First-principles data

PET-MAD-S 1.6 (machine-learned potential) run on InAlWO6 in P-31c finished: volume per atom = 11 Å³/atom